Simulation summary

HSE06 gives FrCsAgGaF6 in F-43m (remark: doubtful: it includes the strain energy of another functional's geometry) an energy of mixing from Fr2AgGaF6 and Cs2AgGaF6 in the Fm-3m structure of 0.710 meV/atom.